Calculations on the (110) facet of Pb₂TeSe [Pmc2₁] (12.9 Å thick layer) with LDA (remark: doubtful: it includes the strain energy of another functional's geometry) yield a γ_surf of 0.2 J/m2.
With SevenNet-l3i5 (machine-learned potential), we obtain for the (001) surface of Ga2Ge2O7 [C2/c] (9.3 Å film) a γ_surf of 0.8 J/m2.
Calculations on the (11-20) surface of RuPdSi4 [R-3m] (8.1 Å film) with PET-OMat-S (machine-learned potential) yield a γ_surf of 1.1 J/m2.
With SevenNet-0 (machine-learned potential), we obtain for the (112̄0) facet of Hf₃N₂ [R3m] (8.0 Å thick layer) a γ_surf of 1.5 J/m2.
Calculations on the (101̄0) facet of MgS (magnesium sulphide) [P6₃mc] (10.3 Å thick layer) with PBEsol (remark: doubtful: it includes the strain energy of another functional's geometry) yield a γ_surf of 0.8 J/m2.
Calculations on the (0001) facet of MoSn₂ [P6₂22] (4.9 Å thick layer) with LDA yield a γ_surf of 1.4 J/m2.
With PBE, we obtain for the (001) facet of ZnPt [P2₁3] (9.7 Å thick layer) (remark: doubtful: it includes the strain energy of another functional's geometry) a γ_surf of 1.2 J/m2.
With PBEsol, we obtain for the (100) facet of Sr₂TiSnO₆ [I4/m] (8.4 Å thick layer) a γ_surf of 1.1 J/m2.
With LDA, we obtain for the (110) facet of HfNbC₂ [P4/mmm] (6.8 Å thick layer) (remark: doubtful: it includes the strain energy of another functional's geometry) a γ_surf of 1.9 J/m2.
With PBEsol, we obtain for the (100) surface of Ni2GeSi [Pmn21] (10.2 Å film) (remark: doubtful: it includes the strain energy of another functional's geometry) a γ_surf of 1.9 J/m2.
With PBE, we obtain for the (100) facet of TiVO₄ [Cmmm] (9.7 Å thick layer) (remark: doubtful: it includes the strain energy of another functional's geometry) a γ_surf of 0.6 J/m2.
Calculations on the (100) facet of MnSeO₃ (manganese selenite) [Pnma] (12.0 Å thick layer) with LDA (remark: not the ground state; doubtful: it includes the strain energy of another functional's geometry) yield a γ_surf of 0.7 J/m2.
With PBE, we obtain for the (100) facet of GaAl₄P₅ [Imm2] (7.8 Å thick layer) a γ_surf of 0.9 J/m2.
Calculations on the (110) facet of K₂RbCl₃ [I4/mmm] (12.7 Å thick layer) with PET-MAD-S 1.6+D3(BJ) (machine-learned potential) yield a γ_surf of 0.2 J/m2.
With PBEsol, we obtain for the (100) facet of MgZnO₂ [Cmmm] (15.5 Å thick layer) a γ_surf of 3.0 J/m2.
With PBEsol, we obtain for the (100) surface of CdZn4Se5 [I-4m2] (4.0 Å film) a γ_surf of 0.3 J/m2.
Calculations on the (112̄0) facet of GeSnSSe [R3m] (4.0 Å thick layer) with r²SCAN yield a γ_surf of 0.2 J/m2.
Calculations on the (001) facet of RuNiGe₂ [P2₁] (4.7 Å thick layer) with r²SCAN yield a γ_surf of 1.1 J/m2.
Calculations on the (010) facet of Mo₃WSi₈ [Immm] (11.8 Å thick layer) with PBE yield a γ_surf of 2.3 J/m2.
Calculations on the (001) surface of rock-salt VC [Fm-3m] (10.4 Å film) with PET-MAD-S 1.6 (machine-learned potential) yield a γ_surf of 1.3 J/m2. Experiment gives VC (Fm-3m) a mean surface energy of 1.35 J/m².
Calculations on the (100) facet of AuCu₂Sn [Ama2] (4.4 Å thick layer) with PW91 (remark: doubtful: it includes the strain energy of another functional's geometry) yield a γ_surf of 1.0 J/m2.
With PBE, we obtain for the (010) facet of Te₂As₂S [C2/m] (7.7 Å thick layer) a γ_surf of 0.1 J/m2.
With PBEsol, we obtain for the (100) facet of InGaN₂ [Pmn2₁] (6.7 Å thick layer) a γ_surf of 1.4 J/m2.
Calculations on the (010) facet of PtPdSi₂ [Pmc2₁] (12.0 Å thick layer) with PBEsol yield a γ_surf of 2.2 J/m2.